Computed values

When the gas-phase reaction NHI2 → NHI + I is calculated with a collision-limit estimate on CCSD(T)//PBE0-D3(BJ) (remark: not checked against measurements), the log₁₀ of the upper-bound high-pressure-limit rate coefficient in s⁻¹ at 200 °C is 1.4, the log₁₀ of the upper-bound high-pressure-limit rate coefficient in s⁻¹ at 300 °C is 4.0 and the log₁₀ of the upper-bound high-pressure-limit rate coefficient in s⁻¹ at 400 °C is 5.8.

When the etch step (*O)3Si(CH3) + HF(g) → (*O)2SiF(CH3) + *OH (HF breaking the Si-O back bond) on a-SiO<sub>2</sub> with a surface Si-CH<sub>3</sub> concentration of 4.1 × 10¹⁴ cm⁻² (initial d(Si-O) = 1.62, 1.64, 1.67 Å and d(Si-C) = 1.85 Å at the reacting Si, 1.62 Å bond broken, cell area 1.45 nm²) is calculated with rev-vdW-DF2//r2SCAN+rVV10 (remark: not checked against measurements; one patch of a glass that a learned potential made; one site of one small amorphous model), the E<sub>ads</sub> of the reactant (negative if bound) is -0.40 eV and the relative energy of the product at the best site found (separated reactants as zero) is -2.04 eV.

We ran RPBE-D3//r2SCAN+rVV10 on SiMe3(OH) adsorbed on bare α-Al2O3(0001) (coverage 0.73 per nm², reacted: split into SiC2H7O (on Al and O) and CH3 (on Al), 1 Si-C bond opened) (remark: not checked against measurements; other products may be lower) and found that its ΔE<sub>ads</sub>, reactive, from the gas phase (exothermic < 0) is -1.84 eV.

When the Ga<sub>As</sub> defect in CuAu-type InGaAs<sub>2</sub> (overall spin moment 0 μB when the defect charge is 0, 1 μB when it is -1) is calculated with DD-r2SCAN (remark: such values missed their lab check), the spectral width of the emission at T = 0 K (h⁺ capture, initial q = -1) is 0.10 eV.

When cubic NbC is calculated with RPBE//rev-vdW-DF2 (remark: not checked against measurements), the Gibbs free energy of formation at 200 °C (harmonic approximation) is -0.545 eV/atom, the Gibbs free energy of formation at 300 °C (harmonic approximation) is -0.544 eV/atom and the Gibbs free energy of formation at 400 °C (harmonic approximation) is -0.543 eV/atom.

When the initial uptake of tetrakis(tert-butoxo)hafnium after the inhibitor trimethoxy(propyl)silane (100 Pa; a layer with a one-molecule gap in each cell wherever it stays) on bare Cu(111) versus amorphous SiO2 with 4.1 OH per nm² (precursor at 10 Pa) is calculated with transition-state theory on optB88-vdW//r2SCAN+rVV10 (no better than guessing on published processes) (remark: r2SCAN+rVV10 missed its lab check on sticking probabilities; first steps on ideal surfaces, not a film's selectivity; one patch of a glass that a learned potential made; the limits are for a further step that takes 1 s or no time; the slab has a lower form; this approach missed its lab check on selectivity), the log10 uptake-rate ratio, Cu(111) over SiO<sub>2</sub>, at 250 °C (lower bound) is 11.5, the log10 uptake-rate ratio, Cu(111) over SiO<sub>2</sub>, at 350 °C (lower bound) is 8.6, the upper limit of log10(R_Cu(111)/R_SiO<sub>2</sub>) for uptake at 250 °C is 14.5 and the upper limit of log10(R_Cu(111)/R_SiO<sub>2</sub>) for uptake at 350 °C is 13.0.

We ran DD-RSH-CAM on the Nb<sub>Ti</sub> defect in tetragonal perovskite BaTiO<sub>3</sub> (remark: the perfect host is probably unstable at 0 K; this method missed its lab check on levels) and found that its zero-phonon line for hole capture in charge state 0 is 3.63 eV, its relaxation energy for hole capture in charge state 0 is 1.08 eV, its mean phonon energy of the q → q + 1 hole-capture transition with q = 0 is 87 meV, its lower bound on the HR factor for hole capture at charge 0 is 12.5, its classical energy barrier for hole capture by multiphonon emission at charge 0 is 1.50 eV and its free-to-bound emission peak (radiative hole capture, initial q = 0) is 2.55 eV.

We ran rev-vdW-DF2 on the reaction Ni(Me-amd)* → Ni(CH3NC(CH3)NCH2)* + H* on Ni-terminated δ-Ni2Si(100) (axes b < a < c) (Me-amd: N,N'-dimethylacetamidinate) (remark: the barrier may be too low, as DFT didn't follow the whole path) and found that its C-H bond length in the transition state (breaking bond) is 1.53 Å, its magnitude of the imaginary frequency at the transition state in the rigid-slab approximation is 927 cm⁻¹, its q<sub>ads</sub>(TS), net Bader charge is -0.33 e and its zero-point energy correction to the forward activation energy is -0.16 eV.